{"compound": "InSbSe3", "system": "2D sheet", "method": "DFT-HSE06", "electron affinity [eV]": 4.66}